First-principles data

Formula & Space group & Functional & Result \\
\hline
orthorhombic MgAuO2 & No. 65 & DFT-HSE06 & computed direct band gap 0.61 eV; computed Eg (with SOC) 0.38 eV; computed Eg^dir (with SOC) 0.61 eV \\
rhombohedral CaWF6 & No. 148 & r²SCAN+U & computed direct band gap 2.39 eV; computed Eg (with SOC) 2.16 eV \\
monoclinic NpV2O6 & No. 12 & r²SCAN+U & computed direct band gap 0.84 eV; computed Eg (with SOC) 0.68 eV \\
monoclinic YScTe3 & No. 11 & DFT-HSE06 & computed direct band gap 1.04 eV; computed Eg (with SOC) 0.79 eV; computed Eg^dir (with SOC) 0.79 eV \\
trigonal SnGeAsP & No. 156 & DFT-HSE06 & computed direct band gap 0.84 eV; computed Eg (with SOC) 0.09 eV; computed Eg^dir (with SOC) 0.80 eV \\
triclinic C20H31N8O11V3Zn2 & No. 1 & DFT-HSE06 & computed direct band gap 3.50 eV; computed Eg (with SOC) 3.46 eV \\
Ba10MgMn6O24F2 & P1 & DFT-HSE06 & computed direct band gap 2.72 eV \\
rhombohedral CaBiTi(PO4)3 & No. 161 & DFT-HSE06 & computed direct band gap 2.77 eV; computed Eg (with SOC) 2.75 eV; computed Eg^dir (with SOC) 2.75 eV \\
trigonal Rb3CeV2O8 & No. 164 & DFT-HSE06 & computed direct band gap 2.69 eV \\
triclinic LaCrRuO6 & No. 2 & DFT-HSE06 & computed direct band gap 2.21 eV \\
AuScAs2O7 & C2 & DFT-HSE06 & computed direct band gap 3.71 eV; computed Eg (with SOC) 2.95 eV; computed Eg^dir (with SOC) 3.39 eV \\
monoclinic Ba2Bi2O2S3 & No. 12 & DFT-HSE06 & computed direct band gap 2.33 eV; computed Eg (with SOC) 1.81 eV; computed Eg^dir (with SOC) 1.87 eV \\
orthorhombic Cu4O(AsO4)2 & No. 62 & DFT-HSE06 & computed direct band gap 3.49 eV \\
triclinic BaNiScS3 & No. 2 & DFT-HSE06 & computed direct band gap 1.35 eV \\
trigonal RbBaVF6 & No. 156 & DFT-HSE06 & computed direct band gap 3.70 eV \\
Cu6SnO8 & Fm-3m & DFT-HSE06 & computed direct band gap 2.49 eV; computed Eg (with SOC) 2.45 eV \\
orthorhombic K2Mn(SO4)F3 & No. 60 & DFT-HSE06 & computed direct band gap 3.68 eV \\
orthorhombic Rb2HgBrCl3 & No. 71 & DFT-HSE06 & computed direct band gap 3.60 eV; computed Eg (with SOC) 2.08 eV; computed Eg^dir (with SOC) 3.54 eV \\
monoclinic C7H6AgClO3 & No. 15 & r²SCAN+rVV10 & computed direct band gap 3.01 eV \\
rhombohedral KAuBr2 & No. 166 & DFT-HSE06 & computed direct band gap 4.81 eV; computed Eg (with SOC) 4.13 eV; computed Eg^dir (with SOC) 4.49 eV \\
triclinic C6H20CuN4O6 & No. 2 & r²SCAN+rVV10 & computed direct band gap 2.31 eV \\
triclinic Li6TcO6 & No. 2 & DFT-HSE06 & computed direct band gap 1.41 eV \\
orthorhombic Cs2CoO3 & No. 64 & r²SCAN+U & computed direct band gap 1.81 eV \\
Sr2ZnO3 & Immm & DFT-HSE06 & computed direct band gap 2.47 eV; computed Eg (with SOC) 2.41 eV \\